First-principles data

CSL Σ3 asymmetric tilt grain boundary (77$\bar{5}$)/($\bar{1}$ $\bar{1}$ 11), common axis [1$\bar{1}$0], in fcc iridium by PBEsol (remark: not checked against measurements) → separation energy 4.81 J/m^2
Σ11(554)/($\bar{1}$$\bar{1}$8)[1$\bar{1}$0] asymmetric tilt GB in fcc Al by RPBE (remark: not checked against measurements) → separation energy 1.34 J/m^2
Σ37 (610)[001] symmetric tilt grain boundary in fcc Cu by PBEsol (remark: not checked against measurements) → separation energy 2.95 J/m^2
Σ59 (7-13)[11-2] symmetric tilt grain boundary in bcc W by r2SCAN (remark: not checked against measurements) → separation energy 5.02 J/m^2